DFT results

compound; theory; remark; reaction energy with each species adsorbed separately [eV]
dissociation of adsorbed BC into adsorbed B and C on the (111) surface of iridium; rev-vdW-DF2; not checked against measurements; -0.36
the reaction Ni(CH2CHCH2)2* → Ni(CH2CHCH2)(CH2CHCH)* + H* on Ni-terminated δ-Ni2Si(100) (axes b < a < c); r2SCAN+rVV10//rev-vdW-DF2; this method puts whole depositions too far uphill; 0.08